{"formula": "In2Ag2Au3 (100)", "sg": "No. 12", "case": "11.8 Å thick film", "xc": "MS-PBEl", "remark": "doubtful: it includes the strain energy of another functional's geometry", "surface energy [J/m²]": 0.6}